{"formula": "one Ne atom on free-standing monolayer 1H-MoS2 with a double S vacancy spanning both faces at minimum separation", "case": "bound by physisorption", "xc": "HSE06-D3(BJ) on r2SCAN+rVV10 geometries", "calculated Γ-point band gap (79-atom sheet supercell) [eV]": 1.69}